Task: estimate the HSE06 hybrid DFT result for the (110) tetragonal Co₃Pt₅ surface (space group P4/mmm) (thickness t = 5.7 Å) (remark: doubtful: the cells may be in different spin or electronic states, so their differences needn't come from the stated change).
Answer: net magnetization 1.09 μ_B/atom

Q: What does DFT-LDA give for monoclinic Y₂NiF₈ (space group C2/m)?
A: The net magnetization is 0.18 μ_B/atom.

Task: estimate the DFT (PBEsol) result for the (100) tetragonal Nb₂Fe surface (space group I4/mmm) (thickness t = 7.8 Å).
Answer: net magnetization 0.31 μ_B/atom

Task: estimate the DFT (PBEsol) result for the (100) tetragonal MnFe₂Pt surface (space group I4/mmm) (thickness t = 7.2 Å) (remark: not the ground state).
Answer: net magnetization 2.30 μ_B/atom

Task: estimate the vdW-DF-cx result for the (110) surface of Fe8Si (space group I4/mmm) (10.3 Å film).
Answer: net magnetization 2.01 μ_B/atom

Q: What does DFT (PBEsol) give for the (110) surface of Co4Pt4Ni (space group I4/mmm) (11.2 Å film)?
A: The net magnetization is 1.09 μ_B/atom.

Q: What does HSEsol give for the (11-20) surface of CoPdNi4 (space group P3m1) (6.3 Å film) (remark: doubtful: the run may have ended in a false, metastable or unconverged electronic or spin state)?
A: The net magnetization is 0.97 μ_B/atom.

Task: estimate the DFT (PBEsol) result for cubic HfCoNiIn (space group F-43m).
Answer: net magnetization 0.07 μ_B/atom

Task: estimate the r2SCAN meta-GGA result for the (110) surface of Mn2Fe3Co2 (space group C2/m) (11.4 Å film).
Answer: net magnetization 2.79 μ_B/atom

Q: What does LDA+U give for cubic Rb₃CrF₆ (space group Fm-3m)?
A: The net magnetization is 0.30 μ_B/atom.

Task: estimate the HSE03 result for the (010) orthorhombic Sc₃Mn₂PdGe₃ surface (space group Amm2) (thickness t = 5.6 Å) (remark: not the ground state).
Answer: net magnetization 1.03 μ_B/atom

Task: estimate the DFT (PBEsol) result for the (100) monoclinic Ru₂Ir₃Co₂ surface (space group C2/m) (thickness t = 8.7 Å).
Answer: net magnetization 0.41 μ_B/atom

Task: estimate the mBEEF result for trigonal TiCuAgF₈ (space group P3m1).
Answer: net magnetization 0.09 μ_B/atom

Q: What does MS-B86bl give for cubic RhNi₃ (space group Pm-3m)?
A: The net magnetization is 0.79 μ_B/atom.

Q: What does HISS give for a 2D form of orthorhombic CoTeMoO₆ (space group P2₁2₁2) (2-layer) (remark: not the ground state)?
A: The net magnetization is 0.33 μ_B/atom.

Task: estimate the r2SCAN+rVV10 result for the (10-10) surface of Ti2Co3Ga (space group P-3m1) (10.6 Å film) (remark: doubtful).
Answer: net magnetization 0.38 μ_B/atom

Task: estimate the PBEsol+U result for the (100) orthorhombic Ga₂MnWO₈ surface (space group Cmmm) (thickness t = 9.5 Å).
Answer: net magnetization 0.25 μ_B/atom

Q: What does r2SCAN meta-GGA give for the (100) surface of VCo4Ga3 (space group I4/mmm) (4.0 Å film) (remark: doubtful)?
A: The net magnetization is 0.46 μ_B/atom.

Task: estimate the DFT (PBEsol) result for Pu2Zn3Ga (space group R-3m).
Answer: net magnetization 1.79 μ_B/atom

Task: estimate the DFT (PBEsol) result for the (10-10) hexagonal Mn₂ZnC surface (space group P6₃/mmc) (thickness t = 9.7 Å).
Answer: net magnetization 0.93 μ_B/atom

Q: What does DFT-LDA give for orthorhombic CsRbNp₂Cu₂S₆ (space group Amm2)?
A: The net magnetization is 0.50 μ_B/atom.

Task: estimate the HSE06 hybrid DFT result for the (001) monoclinic MnAu₆Ag₂ surface (space group C2/m) (thickness t = 16.4 Å).
Answer: net magnetization 0.53 μ_B/atom

Task: estimate the DFT-LDA result for Sc4TiMnNi6 (space group P-3m1).
Answer: net magnetization 0.22 μ_B/atom

Q: What does HSE06 hybrid DFT give for tetragonal LuMn₂Ge₂ (space group I4/mmm)?
A: The net magnetization is 1.43 μ_B/atom.